Relaxed structures from a DFT study of Pt at the coincidence interface of Mo(110) with Ti-terminated TiN(111)

They can include metastable forms and reference structures, such as a clean host or a free molecule. Learned potentials proposed many of the starting structures, and made any amorphous part.

A slab (Mo83N39PtTi52, net moment 8.1 μB), relaxed in r2SCAN with the first 40 atoms held:
175
Lattice="7.2762 2.5725 0 -1.819 12.8626 0 0 0 33.65" pbc="T T F"
N 1.835 0.884 12.577
N 0.319 3.456 12.578
N 3.259 3.461 12.578
N 6.189 3.461 12.577
N 1.681 6.017 12.583
N 4.643 6.024 12.578
N 0.082 8.575 12.595
N 3.031 8.578 12.595
N 5.992 8.583 12.59
N -1.424 11.161 12.583
N 1.496 11.155 12.588
N 4.421 11.15 12.592
N 2.935 13.741 12.579
Ti 1.846 2.611 13.77
Ti 4.768 2.605 13.777
Ti 0.226 5.182 13.75
Ti 3.209 5.189 13.752
Ti 6.176 5.189 13.76
Ti 1.546 7.737 13.759
Ti 4.521 7.745 13.751
Ti -0.001 10.304 13.781
Ti 2.92 10.304 13.777
Ti 5.861 10.306 13.769
Ti -1.424 12.889 13.78
Ti 1.472 12.885 13.781
Ti 4.369 12.88 13.781
Mo 1.382 1.33 16.116
Mo 5.931 3.897 16.137
Mo -0.294 6.532 16.12
Mo 2.426 6.517 16.117
Mo 5.132 6.501 16.129
Mo -1.203 9.114 16.118
Mo 1.534 9.121 16.127
Mo 4.26 9.118 16.127
Mo 0.562 11.66 16.099
Mo 3.323 11.675 16.106
Mo 2.311 14.204 16.103
Mo 5.072 14.217 16.098
Mo 0.544 3.909 16.151
Mo 3.229 3.897 16.155
Ti 1.795 2.604 6.5
Ti 4.732 2.603 6.5
Ti 0.252 5.179 6.499
Ti 3.193 5.178 6.499
Ti 6.132 5.177 6.499
Ti 1.647 7.751 6.5
Ti 4.588 7.751 6.499
Ti 0.105 10.322 6.502
Ti 3.043 10.323 6.502
Ti 5.983 10.323 6.501
Ti -1.427 12.893 6.501
Ti 1.509 12.894 6.502
Ti 4.445 12.894 6.502
N 0.342 1.745 7.635
N 3.278 1.745 7.637
N 1.742 4.318 7.633
N 4.68 4.318 7.634
N 0.196 6.888 7.636
N 3.137 6.89 7.635
N 6.078 6.891 7.634
N 1.591 9.459 7.639
N 4.531 9.46 7.637
N 0.055 12.033 7.64
N 2.992 12.031 7.64
N 5.929 12.031 7.64
N 4.395 14.606 7.638
Ti 1.824 0.884 8.855
Ti 0.289 3.459 8.851
Ti 3.228 3.459 8.852
Ti 6.165 3.458 8.854
Ti 1.683 6.029 8.852
Ti 4.625 6.031 8.851
Ti 0.136 8.597 8.857
Ti 3.076 8.599 8.855
Ti 6.017 8.601 8.854
Ti -1.401 11.171 8.857
Ti 1.536 11.17 8.857
Ti 4.473 11.169 8.858
Ti 2.94 13.745 8.856
N 1.789 2.6 10.114
N 4.723 2.6 10.116
N 0.242 5.168 10.114
N 3.186 5.169 10.113
N 6.127 5.171 10.112
N 1.625 7.738 10.118
N 4.571 7.739 10.115
N 0.079 10.311 10.122
N 3.017 10.31 10.122
N 5.957 10.31 10.121
N -1.441 12.889 10.118
N 1.49 12.887 10.12
N 4.422 12.885 10.121
Ti 0.354 1.742 11.386
Ti 3.289 1.742 11.386
Ti 1.744 4.31 11.38
Ti 4.69 4.313 11.383
Ti 0.168 6.868 11.377
Ti 3.118 6.873 11.375
Ti 6.07 6.878 11.376
Ti 1.562 9.44 11.381
Ti 4.5 9.439 11.379
Ti 0.05 12.024 11.383
Ti 2.976 12.02 11.382
Ti 5.905 12.016 11.381
Ti 4.399 14.601 11.385
Mo 2.361 2.642 18.345
Mo 5.093 2.641 18.33
Mo 0.578 7.797 18.343
Mo -0.348 10.374 18.318
Mo 2.389 10.372 18.326
Mo 5.123 10.37 18.332
Mo -1.272 12.936 18.323
Mo 1.46 12.94 18.316
Mo 4.194 12.943 18.317
Mo -0.368 2.646 18.352
Mo 1.462 5.225 18.371
Mo 4.183 5.22 18.364
Mo 3.305 7.794 18.358
Mo 6.022 7.796 18.369
Mo 1.463 1.357 20.56
Mo 0.557 3.931 20.572
Mo 3.285 3.928 20.565
Mo 6.008 3.931 20.565
Mo -0.355 6.511 20.574
Mo 2.377 6.51 20.573
Mo 5.109 6.508 20.578
Mo -1.255 9.082 20.557
Mo 1.47 9.087 20.556
Mo 4.197 9.086 20.565
Mo 0.56 11.653 20.553
Mo 3.288 11.655 20.553
Mo 2.371 14.221 20.557
Mo 5.104 14.223 20.553
Mo -0.347 2.646 22.801
Mo 5.107 2.645 22.794
Mo 2.372 2.652 22.806
Mo 1.469 5.221 22.8
Mo 4.192 5.215 22.795
Mo 0.56 7.803 22.791
Mo 3.284 7.797 22.798
Mo 6.015 7.795 22.806
Mo -0.354 10.369 22.789
Mo 2.381 10.363 22.799
Mo 5.1 10.37 22.795
Mo -1.261 12.938 22.789
Mo 1.467 12.938 22.791
Mo 4.195 12.938 22.787
Mo 1.473 1.364 25.031
Mo 3.288 3.933 25.04
Mo 6.03 3.935 25.042
Mo -0.33 6.548 24.989
Mo 5.08 6.468 24.99
Mo -1.277 9.081 25.039
Mo 1.463 9.082 25.037
Mo 0.552 11.652 25.033
Mo 3.28 11.651 25.029
Mo 2.382 14.226 25.034
Mo 5.105 14.225 25.034
Mo 0.544 3.952 25.066
Mo 2.375 6.508 25.054
Mo 4.207 9.064 25.062
Mo 4.217 5.249 27.146
Mo 0.535 7.768 27.146
Pt 6.015 7.793 27.145
Mo -0.291 2.595 27.176
Mo 2.373 2.663 27.174
Mo 5.122 2.666 27.155
Mo 1.552 5.196 27.177
Mo 3.201 7.822 27.176
Mo -0.37 10.348 27.154
Mo 2.38 10.352 27.173
Mo 5.043 10.42 27.174
Mo -1.261 12.942 27.18
Mo 1.467 12.938 27.15
Mo 4.194 12.934 27.179
